DFT results

When Sc₃Rh₂Pt (P4/mmm, #123) is calculated with hybrid DFT (HSE06), the near-Fermi-level density of states (DOS, window half-width ≈ 0.4 eV) is 0.370 states/eV per atom.
When Ag substituting for In (4-fold site) in MgLa2Zn4In3 (C222) (1 in 9) is calculated with DFT-PBEsol, the near-Fermi-level density of states (DOS, window half-width ≈ 0.4 eV) is 0.474 states/eV per atom.
When Te substituting for Bi in CaCuBi (P63mc) (1 in 8) is calculated with DFT-PBEsol, the near-Fermi-level density of states (DOS, window half-width ≈ 0.4 eV) is 0.281 states/eV per atom.
When a Ni atom occupying a Co lattice site (Ni_Co) in TiRhCoIn (I4̄m2, #119) (1 in every 8 substituted) is calculated with DFT-PBEsol, the near-Fermi-level density of states (DOS, window half-width ≈ 0.4 eV) is 0.671 states/eV per atom, the spin polarization near EF is 6.48 %, the net spin magnetization integrated over the cell is 1.88 Bohr magnetons and the highest spin magnetic moment among all atomic sites is 1.073 Bohr magnetons.